{"formula": "Te2MoO9", "sg": "P4/mmm", "xc": "PBE", "DOS near EF (about ±0.4 eV) [states/eV per atom]": 0.196}
{"formula": "zirconium dioxide", "sg": "P42/nmc, No. 137", "case": "under uniaxial strain of +1% in the [001] direction", "xc": "PBEsol", "me* [m0]": 0.78}
{"formula": "Ba2BiIrO6", "sg": "Fm-3m", "xc": "PBEsol", "remark": "doubtful", "magnetic moment [Bohr magnetons per atom]": 0.20}
{"formula": "mercury telluride", "sg": "F-43m, No. 216", "xc": "PET-OMat-S (machine-learned potential)", "compression modulus [GPa]": 36, "measured": "bulk modulus = 43 GPa (zincblende)"}